Ba2HfSe4 in Cmce, non-spin-polarized; r2SCAN meta-GGA; formation energy per atom -2.0 eV per atom